Calculated properties

Within transition-state theory on r2SCAN+rVV10 (no better than guessing on published processes), the initial uptake of (cyclopentadienyl)trimethoxohafnium with no inhibitor on wurtzite CoO(0001) with 5.7 bridging OH per nm² (a model of cobalt's native oxide) versus amorphous SiO2 with 4.1 OH per nm² (P_prec = 10 Pa) (remark: this method missed its lab check on sticking probabilities; first steps on ideal surfaces, not a film's selectivity; one patch of a glass that a learned potential made; the slab has a lower form; this approach missed its lab check on selectivity) is found to have a log₁₀ of the uptake-rate ratio of oxidized Co to SiO2 at 150 °C of 0.0, a log₁₀ of the uptake-rate ratio of oxidized Co to SiO2 at 250 °C of 0.0 and a log₁₀ of the uptake-rate ratio of oxidized Co to SiO2 at 350 °C of 0.6.